DFT results

We ran r²SCAN+D3(BJ) on LaFBr<sub>2</sub> (No. 160) and found that its atomic volume is 26.8 A^3/atom.